## gaseous GeMe2I, name: iododimethylgermanium
binary-encounter-Bethe (BEB) theory on G0W0 levels//ωB97X-D3(BJ) results
remark: this method missed its lab check
peak value of the total electron ionisation cross-section Q_ion: 16.1 Å²

## gaseous NbI3, name: niobium triiodide
binary-encounter-Bethe (BEB) theory on G0W0 levels//ωB97X-D3(BJ) results
remark: not checked against measurements
peak value of the total electron ionisation cross-section Q_ion: 22.0 Å²
E(σ_max) for electron-impact ionization: 54 eV

## gaseous ScCl3(C2H4), name: trichloro(ethylene)scandium
binary-encounter-Bethe (BEB) theory on G0W0 levels//ωB97X-D3(BJ) results
remark: not checked against measurements
peak value of the total electron ionisation cross-section Q_ion: 19.0 Å²
E(σ_max) for electron-impact ionization: 70 eV

## gaseous LaH(tBu)2, name: bis(tert-butyl)hydridolanthanum
binary-encounter-Bethe (BEB) theory on G0W0 levels//ωB97X-D3(BJ) results
remark: not checked against measurements
peak value of the total electron ionisation cross-section Q_ion: 32.3 Å²
E(σ_max) for electron-impact ionization: 66 eV